Computed values

α-cristobalite SiO2(101) with 4.9 single silanols per nm², band of the antisymmetric C-H stretch of CH3 bonded to Si (6 modes per cell) at the reacting site before the step O-SiMe3* + ZrCl4 → O-ZrCl3* + SiMe3Cl (earlier: SiMe3(NMe2) binds at O-H and loses NMe2 as HNMe2), 1.6 nm² cell by r2SCAN+rVV10 (remark: such values missed their lab check in r2SCAN+rVV10) => harmonic wavenumber of the band's lowest mode 3089 cm-1, harmonic wavenumber of the band's highest mode 3098 cm-1, harmonic wavenumber (as seen by a field normal to the surface) 3097 cm-1, harmonic wavenumber (as seen by a field parallel to the surface) 3091 cm-1
MoHCp(CO)3 adsorbed on Mo(110) precovered with 1.7 (Cp) per nm², 1.75 nm² cell by rev-vdW-DF2 (remark: an adsorbed state may be short-lived; it may split as it lands) => net Bader charge on the adsorbate -2.99 e, work function change on adsorption -0.12 eV, highest harmonic wavenumber of the adsorbate 3157 cm-1
monoclinic hafnium dioxide, Si_Hf-W_Hf, net spin 1 μB at charge +1 and 2 μB at charge 0, in a metastable form at charge +1 by r2SCAN (remark: the host also self-traps holes; such energies were too low in their lab check) => vertical emission energy if radiative (hole capture at charge 0) 1.85 eV, vertical photoionization energy (hole release from charge +1) 3.53 eV
hydroxylated (0001) surface of α-Al2O3 at a bridging OH coverage of 15.3 nm⁻², band of the Si-O stretch of O bonded to two Al and Si (mixed with the bend of OH bonded to two Al; skeletal bend at Si bonded to three C and O; one mode per cell) at the reacting site before the step O-SiMe3* + Al2Me6 → O-Al2Me5* + SiMe4 (earlier: SiMe3(NMe2) binds at O-H and loses NMe2 as HNMe2), 1.4 nm² cell by PBEsol => mean length of the stretching bonds 1.662 Å